Computed values

crystal; symmetry; system; functional; remark; transition level above valence band (+1/0) [eV]; transition level below conduction band (+1/0) [eV]
Dy3AgGeS7; P63; Zr on Dy's site; DD-RSH-CAM; 4f levels left out; 2.16; 1.00